Computed values

C6GdN9 (#63) | hybrid DFT (HSE06) | computed Eg^dir 4.74 eV
D019 AlZr3 | DFT (r2SCAN) | ε2^inter(0.5 eV) 79 | ε2^inter(0.75 eV) 53 | ε2^inter(1 eV) 55 | ε2^inter(1.25 eV) 43 | ε2^inter(1.5 eV) 27 | ε2^inter(2 eV) 24
Co4Ga9Ti11 (#65) | DFT (r2SCAN) | Fermi-level density of states 0.45 per eV per atom
K2LiAlBi2 (Ibam) | r2SCAN+rVV10 | hole effective mass along a 0.47 m_e | c-axis hole effective mass 0.49 m_e | m*h,b 36 m_e
K4MgNp3O12 (#229) | DFT (r2SCAN) | closest Np–O contact distance 1.96 angstrom | closest Mg–O contact distance 2.24 angstrom | closest K–O contact distance 2.97 angstrom
NiCu5Al2 (P4/mmm) | DFT (r2SCAN) | Fermi-level density of states 0.37 per eV per atom
AgAl5 (#47) | DFT (r2SCAN) | ε2^inter(3 eV) 11 | ε2^inter(5 eV) 2.0
Bi2Mo2O7(TeO3)2 (P-1) | DFT (r2SCAN) | electron effective mass m* 6.50 m_e